First-principles data

At the phonons alone in r2SCAN, at 300 K level, LuNiOsSi₂ in I4̄m2 shows an electronic mean free path ℓ at T = 300 K calculated with r²SCAN of 9.7 nm. At the phonons alone in r2SCAN, at 300 K level, Lu₃Si₅H in P6̄2m shows an electronic mean free path ℓ at T = 300 K calculated with r²SCAN of 13.5 nm. At the phonons alone in r2SCAN, at 300 K level, LiCu₂Si in Fm3̄m shows an electronic mean free path ℓ at T = 300 K calculated with r²SCAN of 18.3 nm. According to phonons alone in r2SCAN, at 300 K, Lu₂PS in I4₁/amd has an electronic mean free path ℓ at T = 300 K calculated with r²SCAN of 11.2 nm.